We ran DFT (r2SCAN) on SrAg2SnS4 (strontium silver tin sulfide) [I222] and found that its Ag RMS displacement per axis at 0 K is 0.053 angstrom, its Sr RMS displacement per axis at 0 K is 0.053 angstrom, its Sn RMS displacement per axis at 0 K is 0.040 angstrom and its S RMS displacement per axis at 0 K is 0.057 angstrom. When AgBS2 [P21] is calculated with DFT (r2SCAN), the Ag RMS displacement per axis at 0 K is 0.057 angstrom, the B RMS displacement per axis at 0 K is 0.063 angstrom and the S RMS displacement per axis at 0 K is 0.058 angstrom. We ran r2SCAN+rVV10 on BAsO3 [P21/c] and found that its B RMS displacement per axis at 0 K is 0.056 angstrom, its As RMS displacement per axis at 0 K is 0.041 angstrom and its O RMS displacement per axis at 0 K is 0.062 angstrom. When MgMn3Te4 (magnesium manganese telluride) [P-4m2] is calculated with r2SCAN+rVV10, the Mg RMS displacement per axis at 0 K is 0.064 angstrom, the Mn RMS displacement per axis at 0 K is 0.054 angstrom and the Te RMS displacement per axis at 0 K is 0.045 angstrom.